First-principles data

[DFT-r2SCAN] hexagonal Laves phase WBe2, (10-11)-oriented surface, W-terminated, with 2 Be beneath: work function = 4.03 eV